Simulation summary

Within DFT (PBEsol), a 2-atom W cluster on TiN(111), with a full layer of O in the places of the next N, and H on one O in three (not reacted with the substrate) (remark: the same calculation in r2SCAN+rVV10 missed its lab check; rests on an intact structure that is metastable against reacting with the surface; an idealized termination) is found to have an energy of the heaped or upright form less the flat-lying form of 0.16 eV. a cluster of 4 Ta atoms on the bare GaN(10-10) surface (not reacted with the substrate) was studied in DFT (PBEsol) (remark: the same calculation in r2SCAN+rVV10 missed its lab check; rests on an intact structure that is metastable against reacting with the surface; the flat form isn't level), where its energy of the heaped or upright form less the flat-lying form equals 1.71 eV. a 2-atom Ag cluster on a free monolayer of MoS2, with one top S in 16 missing (unreacted with the surface) was studied in DFT (PBEsol) (remark: the same calculation in r2SCAN+rVV10 missed its lab check; only one of the forms has an atom in the vacancy; a much lower form may have been missed; the flat form isn't level), where its energy of the heaped or upright form less the flat-lying form equals 1.06 eV. Within rev-vdW-DF2, a 6-atom Al nanocluster on the hydroxylated α-Al2O3(0001) surface carrying 15.3 bridging OH per nm² (not reacted with the substrate) (remark: the same calculation in r2SCAN+rVV10 missed its lab check; rests on an intact structure that is metastable against reacting with the surface; the flat form isn't level) is found to have an energy of the heaped or upright form less the flat-lying form of -1.32 eV.